Computed values

Formula	Space group	System	Method	Result
Ir3 Ni1 Sc4	I4/mmm, No. 139	$\mathrm{Co_{Ir}}$ (site 1 of 2), 1 out of 12	r2SCAN	near-Fermi-level density of states (DOS, window half-width ≈ 0.4 eV) 0.423 states/eV per atom
Pb4SnS3Se2	Cm	(010) surface, 8.4 Å film	PBEsol	electron affinity χ 3.5 eV